[RPBE + defect scattering theory] AuAl2 in Fm-3m, off-center O on Al's site (remark: not checked against measurements; a host atom left its site as it relaxed; spin-orbit coupling would change it): residual resistivity in the dilute limit = 17.3 μΩ cm per at.%
[DD-PBE0] F on O's site in amorphous InGaZnO4, at an O site originally bonded to Ga at 1.89 Å, Zn at 1.95 Å, In at 2.12 Å, Fermi level at the conduction band minimum, against ½F2 and ½O2 (remark: a learned potential made the glass; not checked against measurements; one site in one model): formation energy (charge +1) = -0.48 eV, formation energy (charge -1) = 1.45 eV
[ωB97M-V/SMD//B3LYP-D4] third transition state in the aqueous cleavage of the Si-N bond of SiH2(NH2)-NHSiH3 (a cluster model of hydrogen-rich nitride or polysilazane) by F⁻, 3 further explicit waters, etchant at 1 mol/L, associative path; at this point: Si-O forms: Si-N Wiberg bond order (bond to the leaving group) = 0.67, intrinsic atomic orbital charge on the central Si = 1.31 e, intrinsic atomic orbital charge on the leaving N = -1.20 e, Si-O Wiberg bond order (forming bond) = 0.20
[r2SCAN + a Boltzmann size-effect model] lutetium monosilicide in #63, (110) surface orientation, in-plane transport direction orthogonal to [001], no grain boundaries, purely diffuse surface scattering (remark: not checked against measurements; its bulk resistivity comes from a calculation that missed its lab check): square-wire resistivity at 295 K (5 nm wide) = 121 μΩ cm, square-wire resistivity at 295 K (10 nm wide) = 76.2 μΩ cm, square-wire resistivity at 295 K (20 nm wide) = 53.9 μΩ cm
[rev-vdW-DF2] bare silicon (001) surface with a 2×1 reconstruction, band of the Si-H stretch of SiH bonded to three Si (one mode per cell) at the reacting site after the step SiH4(g) → SiH3* + H* (at neighbouring atoms of two dimers in one row (bare Si and bare Ge)), simulation cell of 2.4 nm² (remark: the product may have lower forms): mean length of the stretching bonds = 1.508 Å
[r2SCAN+rVV10//rev-vdW-DF2] SiClOCH3 adsorbed on Si-terminated NbSi2(10-12) (remark: the same calculation in rev-vdW-DF2 missed its lab check): formation energy (against CH4(g), H2O(g), SiH4(g), HCl(g) and H2(g)) = -1.31 eV
[r2SCAN molecular dynamics] clean Pt(111), one impact of a neutral 4 eV Xe atom, impact at 45° to the surface normal on a slab at 0 K, incoming line at perpendicular distances of 1.31 and 1.61 Å from two uppermost Pt atoms, depth positive below the highest host atom and negative above (remark: one trajectory, not a mean): depth of the projectile (at 1.3 fs) = -4.24 Å, depth of the projectile (at 27.2 fs) = -3.79 Å, depth of the projectile (at 53.6 fs) = -3.33 Å, depth of the projectile (at 80.1 fs) = -2.86 Å, depth of the projectile (at 107.4 fs) = -2.42 Å, depth of the projectile (at 137 fs) = -2.08 Å
[transition-state theory on r2SCAN+rVV10] bare Ru(0001), reaction HfCp(NMe2)3 → C11H22HfN3* + H* (by C-H scission; HfCp(NMe2)3 = (cyclopentadienyl)tris(dimethylamido)hafnium) at a full inhibitor layer of pyridine (bound by pyridine → pyridine*; 2.5 per nm²), 1.57 nm² cell, gas at 10 Pa (remark: not checked against measurements; a product has no bond to the surface, and might desorb; an unconfirmed saddle; assumes that the H is carried off; with estimated vibrations): log10 of the net rate per site in s⁻¹, ignoring competing reactions (150 °C) = -6.8, log10 of the net rate per site in s⁻¹, ignoring competing reactions (250 °C) = -6.8, log10 of the net rate per site in s⁻¹, ignoring competing reactions (350 °C) = -6.8